With r²SCAN, we obtain for triclinic Y$_{3}$BiO$_{7}$ (P$\bar{1}$, triclinic) a number of 4d electrons per yttrium atom in filled states of 1.1, an occupied Y 4d band center relative to the valence band maximum of -2.19 eV, a number of 6s electrons per bismuth atom in filled states of 1.0, an occupied Bi 6s band center relative to the valence band maximum of -8.70 eV, a number of 6p electrons per bismuth atom in filled states of 1.1 and an occupied Bi 6p band center relative to the valence band maximum of -4.05 eV.